BrC12ILi2 (space group P1) by r²SCAN+rVV10 → formation energy per atom -0.36 eV per atom
CdK2N12 (space group I-4) by r2SCAN meta-GGA → theoretical density 2.24 g cm⁻³, decomposition energy (negative if stable) 249 meV atom⁻¹, cohesive energy 3.88 eV per atom